Q: What does r2SCAN+rVV10 give for the band of the rock of CH3 bonded to C (mixed with the C-C stretch of CH3 bonded to C; the 4th highest in wavenumber of 5 such; 2 modes per cell) at the reacting site after the step O-HfCl3* + tBuOH → O-HfCl2(OtBu)* + HCl (earlier: HfCl4 binds at O-H and loses Cl as HCl) on α-cristobalite SiO2(101) surface with 4.9 single silanol groups per nm² (1.6 nm² surface cell) (remark: the product may have lower forms)?
A: The contribution of the assigned motion to the band is 51 %.